Formula	Symmetry	Case	Theory	Remark	Result
Cu3Al	Pmm2	-	PBEsol	-	electrical resistivity at 300 K 5 μΩ cm
VCoSi	F-43m	biaxially strained by +2.4% in the (001) plane	r2SCAN	without LO-TO splitting	ω_max(Γ) 376 cm^-1
MoNi4	I4/m	-	PET-OMAD-S (machine-learned potential)	-	K0 230 GPa
Ag2ZnSiS4	Pc	biaxially strained by +3% in the (010) plane	r2SCAN+D3(BJ)-ATM	-	E_strained − E_unstrained 10.88 meV per atom; mean in-plane stress σ∥ (positive = tensile) 2.823 GPa